Simulation summary

When interstitial O near the interface of amorphous SiO2 on amorphous InGaZnO4 (model 2) (4.0 Å into the amorphous InGaZnO4 from interface 2, bonded to 2 In + 1 Zn at charge +1, bonded to 2 In + 1 Zn at charge -2) is calculated with DFT-r2SCAN (remark: one site in one model; the glass itself may hold the carrier; the defect moves or rebonds away from this site; the same calculation in HSE06 missed its lab check), the transition level above valence band of amorphous InGaZnO4 (+1/0) is 0.26 eV.